Calculated properties

Formula; Space group; Case; Functional; Remark; Result
As2 In3 N1; P3m1, no. 156; sulfur at the arsenic position (site 2 of 2), doped with 25% sulfur; MS2; -; electronic density of states near the Fermi level (within about 0.4 eV) 0.206 states/eV per atom
hcp Co; P63/mmc; Mn substituting for Co, 1 in 36; DFT (PBEsol); -; "electronic density of states near the Fermi level (within about 0.4 eV) 1.060 states/eV per atom; spin polarization near the Fermi level -36.28 %; maximum local spin moment 2.283 Bohr magnetons"
C1 Ge1 Si2; P3m1, no. 156; gallium at the silicon position (next to 4 C), doped with 6.25% gallium; SCAN; doubtful; electronic density of states near the Fermi level (within about 0.4 eV) 0.084 states/eV per atom
ordered Ba2MgInSi1.5Ge0.5; Fmm2, no. 42; neutral native magnesium interstitial, 24 atoms/cell; DFT-LDA; -; electronic density of states near the Fermi level (within about 0.4 eV) 0.368 states/eV per atom
Co1 Ni3 Si8; Pm-3m, no. 221; tin at the silicon position, sublattice concentration 1/16; revPBE; -; electronic density of states near the Fermi level (within about 0.4 eV) 0.234 states/eV per atom
Al1 Si1 Sr1; P-6m2, no. 187; indium at the aluminum position, sublattice concentration 1/8; r2SCAN meta-GGA; -; electronic density of states near the Fermi level (within about 0.4 eV) 0.360 states/eV per atom
K1 Nb1 O6 P1 Sr1; F-43m, no. 216; neutral strontium-on-potassium antisite, 40 atoms/cell; r2SCAN meta-GGA; -; electronic density of states near the Fermi level (within about 0.4 eV) 0.454 states/eV per atom
L12 Ag3Au; Pm-3m; -; DFT (PBE); -; "electronic density of states near the Fermi level (within about 0.4 eV) 0.283 states/eV per atom; directionally averaged bare plasma frequency 8.243 eV; direction-averaged ρλ 9.741 10⁻¹⁶ Ω m²; ΔH_mix from the Fm-3m end members Au and Ag -45.92 meV/atom"